r2SCAN+rVV10 run on RbAu₄In₂ (I4/mcm, #140) finished: In EFG V_zz = -13.11 10²¹ V/m², indium quadrupole asymmetry parameter = 0.53, resonance frequency of the uppermost ¹¹⁵In NQR line = 39.84 MHz, nuclear quadrupole coupling constant of indium-115 = 244.69 MHz
r2SCAN+rVV10 run on Rb₃In₂P₃ (P6̄2m, #189), element: In finished: In EFG V_zz = 28.51 10²¹ V/m², indium quadrupole asymmetry parameter = 0.00, nuclear quadrupole coupling constant of indium-115 = 532.16 MHz, resonance frequency of the uppermost ¹¹⁵In NQR line = 88.69 MHz